First-principles data

With rev-vdW-DF2, we obtain for stepped Mo(321) with one Mo atom at a depth of 4.0 Å replaced by Si a Si height above the topmost atoms of the clean surface of -4.05 angstrom, a Δr(Si) relative to the lattice site of 0.05 angstrom, a d_min(Si–Mo) of 2.70 angstrom, a net charge on silicon (Bader partitioning) of -0.41 e and a maximum relaxation distance of any host atom of 0.07 angstrom.